Simulation summary

When the second intermediate in the aqueous cleavage of the Mo-O bond of MoO2(OH)-OMoO2OH (a cluster model of MoO3) by H3PO4 (2 further explicit waters, etchant at 1 mol/L, a path on which the metal first binds the new group; at this point: with the bond whole and a new group other than water on the metal) is calculated with B3LYP-D4/C-PCM, the d(Mo–O) for the bond to the leaving group is 2.107 Å.